When the etch step (*Si)GeI3 + HCl(g) → *SiH + GeI3Cl(g) (HCl breaking the last Ge-Si back bond) on Si(111) with one H on each top Si atom (1.15 nm² cell) is calculated with transition-state theory on HSE06-D3(BJ)//r²SCAN+rVV10 with a ωB97M-V cluster correction (remark: r2SCAN+rVV10 missed its lab check on barriers; a lower path may exist), the lg(r/s⁻¹) per free surface site at 25 °C, starting from the gas at a pressure of 1 Torr is -40.2, the lg(r/s⁻¹) per free surface site at 250 °C, starting from the gas at a pressure of 1 Torr is -21.6, the lg(r/s⁻¹) per free surface site at 600 °C, starting from the gas at a pressure of 1 Torr is -11.6, the log10 of the first-order rate constant in s⁻¹ for reaction of the adsorbed reactant at 25 °C is -34.7 and the log10 of the first-order rate constant in s⁻¹ for reaction of the adsorbed reactant at 250 °C is -14.7.
We ran transition-state theory on HSE06-D3(BJ)//r²SCAN+rVV10 on the etch step CHF3(g) → CHF2 (on 1 O) + F (on 1 Ga) (CHF3 breaking its C-F bond) on bare a-InGaZnO4 slab (1.16 nm² cell) (remark: not checked against measurements; a lower path may exist; one patch of a glass that a learned potential made) and found that its lg(r/s⁻¹) per free surface site at 25 °C, starting from the gas at a pressure of 1 Torr is -24.6, its lg(r/s⁻¹) per free surface site at 250 °C, starting from the gas at a pressure of 1 Torr is -13.0, its lg(r/s⁻¹) per free surface site at 600 °C, starting from the gas at a pressure of 1 Torr is -6.6, its log10 of the first-order rate constant in s⁻¹ for reaction of the adsorbed reactant at 25 °C is -23.4, its log10 of the first-order rate constant in s⁻¹ for reaction of the adsorbed reactant at 250 °C is -7.8 and its log10 of the first-order rate constant in s⁻¹ for reaction of the adsorbed reactant at 600 °C is 0.6.
When the etch step (*O)3SiF + CH2F2(g) → (*O)2SiF2 + *OCH2F (CH2F2 breaking the Si-O back bond) on α-cristobalite SiO2(101) with 4.9 ≡Si-OH per nm² (one OH per surface Si bearing it) (1.63 nm² cell) is calculated with transition-state theory on HSE06-D3(BJ)//r²SCAN+rVV10 (remark: r2SCAN+rVV10 missed its lab check on barriers), the lg(r/s⁻¹) per free surface site at 25 °C, starting from the gas at a pressure of 1 Torr is -42.5, the lg(r/s⁻¹) per free surface site at 250 °C, starting from the gas at a pressure of 1 Torr is -23.6, the lg(r/s⁻¹) per free surface site at 600 °C, starting from the gas at a pressure of 1 Torr is -13.3, the log10 of the first-order rate constant in s⁻¹ for reaction of the adsorbed reactant at 25 °C is -37.3, the log10 of the first-order rate constant in s⁻¹ for reaction of the adsorbed reactant at 250 °C is -16.3 and the log10 of the first-order rate constant in s⁻¹ for reaction of the adsorbed reactant at 600 °C is -5.1.
We ran transition-state theory on rev-vdW-DF2//r²SCAN+rVV10 on the reaction SiH4(g) → SiH3* + H* (dissociative adsorption; SiH3 goes to the As atom and H to the Si atom) at the two atoms of one dimer (bare Si and bare As) on clean Si(001)-2×1 (2.36 nm² cell) (remark: r2SCAN+rVV10 missed its lab check on barriers) and found that its log rate (base 10, s⁻¹ per free site) with the gas at 1 Torr as the initial state, at 400 °C is 0.5, its log rate (base 10, s⁻¹ per free site) with the gas at 1 Torr as the initial state, at 600 °C is 1.1, its log rate (base 10, s⁻¹ per free site) with the gas at 1 Torr as the initial state, at 800 °C is 1.6 and its log rate (base 10, s⁻¹ per free site) with the gas at 1 Torr as the initial state, at 1000 °C is 1.9.
When the etch step (*N)2(*NH)SiF + MeOH(g) → (*N)2SiF(OCH3)···*NH2 (MeOH adding across the Si-N back bond (to *NH)) on β-Si3N4(0001) surface with 6.0 NH2 and 6.0 NH groups per nm² (1.50 nm² cell) is calculated with transition-state theory on rev-vdW-DF2//r²SCAN+rVV10 (remark: r2SCAN+rVV10 missed its lab check on barriers), the lg(r/s⁻¹) per free surface site at 25 °C, starting from the gas at a pressure of 1 Torr is -21.6, the lg(r/s⁻¹) per free surface site at 250 °C, starting from the gas at a pressure of 1 Torr is -11.9, the lg(r/s⁻¹) per free surface site at 600 °C, starting from the gas at a pressure of 1 Torr is -6.5, the log10 of the first-order rate constant in s⁻¹ for reaction of the adsorbed reactant at 25 °C is -17.5, the log10 of the first-order rate constant in s⁻¹ for reaction of the adsorbed reactant at 250 °C is -5.0 and the log10 of the first-order rate constant in s⁻¹ for reaction of the adsorbed reactant at 600 °C is 1.6.
We ran transition-state theory on rev-vdW-DF2//r²SCAN+rVV10 on the reaction AsH3(g) → AsH2* + H* (dissociative adsorption) at the two atoms of one dimer (bare Ge and bare Ge) on clean Si0.5Ge0.5(001)-(2×1) with ain-plane = a_Si (ε = −2.0%) (2.36 nm² cell) (remark: r2SCAN+rVV10 missed its lab check on barriers; one random arrangement of the alloy) and found that its log rate (base 10, s⁻¹ per free site) with the gas at 1 Torr as the initial state, at 400 °C is 1.0, its log rate (base 10, s⁻¹ per free site) with the gas at 1 Torr as the initial state, at 600 °C is 1.4, its log rate (base 10, s⁻¹ per free site) with the gas at 1 Torr as the initial state, at 800 °C is 1.7, its log rate (base 10, s⁻¹ per free site) with the gas at 1 Torr as the initial state, at 1000 °C is 1.9, its log₁₀ of the first-order rate constant for reaction from the adsorbed state, in s⁻¹, at 400 °C is 6.9 and its log₁₀ of the first-order rate constant for reaction from the adsorbed state, in s⁻¹, at 600 °C is 8.2.
When the etch step (*Ge)(*GeH)2GeH + HF(g) → (*Ge)(*GeH)2GeF + H2(g) (HF replacing H) on H-terminated Ge(110) (one H per surface Ge atom) (1.36 nm² cell) is calculated with transition-state theory on r²SCAN+rVV10 (remark: this method missed its lab check on barriers), the log10 of the rate of passage through the TS in s⁻¹ per free site from the gas-phase reactant at 1 Torr and 25 °C is -16.6, the log10 of the rate of passage through the TS in s⁻¹ per free site from the gas-phase reactant at 1 Torr and 250 °C is -8.0, the log10 of the rate of passage through the TS in s⁻¹ per free site from the gas-phase reactant at 1 Torr and 600 °C is -3.3 and the base-10 logarithm of the first-order rate constant in s⁻¹ for reaction of the adsorbed reactant at 25 °C is -10.3.
When the reaction H(g) + H* → H2(g) (abstraction by a radical) at a surface N atom on H-covered AlN(000-1) (H on three top atoms in four, 1.00 nm² cell) is calculated with transition-state theory on HSE06-D3(BJ)//r²SCAN+rVV10 (remark: r2SCAN+rVV10 missed its lab check on barriers), the log rate (base 10, s⁻¹ per free site) with the gas at 1 Torr as the initial state, at 1100 °C is 4.3, the log rate (base 10, s⁻¹ per free site) with the gas at 1 Torr as the initial state, at 1350 °C is 4.5 and the log rate (base 10, s⁻¹ per free site) with the gas at 1 Torr as the initial state, at 1600 °C is 4.7.